Q: What does DFT (r2SCAN) give for Cu2ZnSiSeS3 [Cm]?
A: The electron mass (along b) is 0.21 m_e, the electron mass (at 2° from a) is 0.22 m_e and the electron mass (at 2° from the normal to the ab plane) is 0.28 m_e.

Q: What does DFT (r2SCAN) give for Sn₆Pd₄Ca [I-42m, #121]?
A: The nearest neighbours (Pd–Sn) is 2.64 Å and the nearest neighbours (Ca–Pd) is 3.18 Å.

Task: estimate the r2SCAN+rVV10 result for C₈H₉N₃O [P-1, #2].
Answer: energy above hull 243 meV/atom, cohesive energy 4.85 eV/atom and density 1.44 g/cm³

Task: estimate the r2SCAN+U result for ZnNi2O4 [I41/a].
Answer: mean electron effective mass 1.10 m_e

Q: What does DFT (r2SCAN) give for Al₃Sm₂Ge₄ [Cmce, #64]?
A: The mean Bader charge (Sm) is 1.47 e, the mean Bader charge (Al) is 1.43 e and the mean Bader charge (Ge) is -1.81 e.

Task: estimate the r2SCAN+rVV10 result for KMgPO4·6H2O [Pmn21].
Answer: hole density of states mass 17 m_e, effective density of valence states at 300 K 1.7e+21 per cm³ and distance to the next valence band 0.00 eV

Q: What does DFT (r2SCAN) give for Zr3CoAl3Sn2 [P-62m]?
A: The resistivity times mean free path along worst axis is 29.8 ×10⁻¹⁶ Ω m² and the spin polarisation of current is -23 %.

Task: estimate the DFT (r2SCAN) result for PbSr₂Ge₂ [Cmmm, #65].
Answer: permittivity at 633 nm (ε1) 1.3 and permittivity at 633 nm (ε2) 12

Task: estimate the r2SCAN + SOC result for Prussian blue analogue CsMnCrC₆N₆.
Answer: spin magnetisation 0.07 T

Q: What does DFT (r2SCAN) give for V2NiSi2 [C2/m]?
A: The theoretical band gap is 0.00 eV.

Task: estimate the DFT (r2SCAN) result for hexagonal AlPdY.
Answer: mean Bader charge (Y) 1.65 e, mean Bader charge (Pd) -2.38 e and mean Bader charge (Al) 0.72 e

Task: estimate the DFT (r2SCAN) result for SrNi3As2 [C2/m].
Answer: volume 16.6 Å³/atom

Task: estimate the DFT (r2SCAN) result for GaAgPdMg [F-43m, #216].
Answer: absorption of a small sphere in water (400 to 700 nm) 31 μm²/μm³ and absorption of a small sphere in water (700 to 1350 nm) 1.0 μm²/μm³

Task: estimate the r2SCAN+rVV10 result for TlI2Br6 [C2/c].
Answer: volume 35.6 Å³/atom

Q: What does r2SCAN+rVV10 give for ZrScY₂Sb₂ [Immm, #71]?
A: The nearest neighbours (Sc–Zr) is 3.05 Å, the nearest neighbours (Sc–Sb) is 3.06 Å and the nearest neighbours (Y–Sb) is 3.14 Å.

Task: estimate the DFT (r2SCAN) result for Tb2RuGe2 [C2/m].
Answer: bulk modulus 103 GPa

Q: What does GW (G₀W₀@r2SCAN) give for Hg2SO4 [P2/c]?
A: The theoretical band gap is 3.96 eV.

Task: estimate the DFT (r2SCAN) result for MgLa₂N₂Cl₂ [I4/mmm, #139].
Answer: volume 18.7 Å³/atom

Task: estimate the DFT (r2SCAN) result for Ta₂Ca₂O₆F [Fd-3m, #227].
Answer: states at the Fermi level 0.14 per eV per atom

Task: estimate the DFT (r2SCAN) result for Zn₅Au₅Ba₂ [Pmmm, #47].
Answer: states at Fermi level with spin-orbit coupling 0.40 per eV per atom

Q: What does DFT (r2SCAN) give for RhFe₃As₄ [Pm, #6]?
A: The largest spin moment within a sphere is 2.40 μB.

Task: estimate the DFT (r2SCAN) result for AlInMgO₄ [P4₁22, #91].
Answer: electrons per atom (filled shells, In 5s) 0.5, band centre from the valence band top (filled shells, In 5s) -4.65 eV, electrons per atom (filled shells, In 5p) 0.7, band centre from the valence band top (filled shells, In 5p) -3.01 eV, electrons per atom (filled shells, Al 3p) 0.7 and band centre from the valence band top (filled shells, Al 3p) -3.38 eV

Task: estimate the DFT (r2SCAN) result for IrRu₄Ti₅ [P4/mmm, #123].
Answer: unscreened plasma energy of free electrons 3.92 eV, least unscreened plasma energy over polarisations 3.53 eV, lowest plasmon 10.97 eV, sunlight absorbed by an opaque piece 44 %, daylight through a 10 nm film 12 % and width of hyperbolic range 0.00 eV

Q: What does r2SCAN+rVV10 give for C8H14Br2N2O2 [P21/c]?
A: The hole mass (at 6° from c) is 5.2 m_e, the hole mass (along b) is 10 m_e and the hole mass (at 6° from the normal to the bc plane) is 37 m_e.

Task: estimate the DFT (r2SCAN) result for Y2MnFeGe2C [Cm].
Answer: states at the Fermi level 0.41 per eV per atom

Task: estimate the DFT (r2SCAN) result for Mg₃ScLa₂ [P4/mmm, #123].
Answer: field gradient Vzz (La) -10.5 ×10²¹ V/m², field gradient's asymmetry (La) 0.00, quadrupole coupling size (La) 52.1 MHz, highest NQR line (La) 11.2 MHz, field gradient Vzz (Sc) 1.19 ×10²¹ V/m² and field gradient's asymmetry (Sc) 0.00

Q: What does DFT (r2SCAN) give for AlNi₄Si₃ [R3, #146]?
A: The resistivity times mean free path along worst axis is 23.4 ×10⁻¹⁶ Ω m².

Q: What does DFT (r2SCAN) give for ScSe₂ [C2/m, #12]?
A: The mean Bader charge (Sc) is 1.80 e and the mean Bader charge (Se) is -0.90 e.

Task: estimate the DFT (r2SCAN) result for Sn₂Au₂La [P2₁/m, #11].
Answer: formation energy -0.67 eV/atom

Task: estimate the r2SCAN+rVV10 result for K₂P [R-3m, #166].
Answer: electron mass (in the ab plane) 0.27 m_e and electron mass (along c) 0.56 m_e

Task: estimate the r2SCAN+rVV10 result for InYSe₂ [R3m, #160].
Answer: bulk over shear modulus 2.00, longitudinal sound speed 3.60 km/s, transverse sound speed 1.97 km/s, mean sound speed 2.20 km/s, Debye temperature 215 K and minimum lattice thermal conductivity 0.45 W/(m K)

Task: estimate the r2SCAN+rVV10 result for C₁₅H₁₂ClNO₂ [C2, #5].
Answer: mean Bader basin volume (C) 9.7 Å³, mean Bader basin volume (H) 6.3 Å³, mean Bader basin volume (O) 15.6 Å³, mean Bader basin volume (N) 14.3 Å³ and mean Bader basin volume (Cl) 31.5 Å³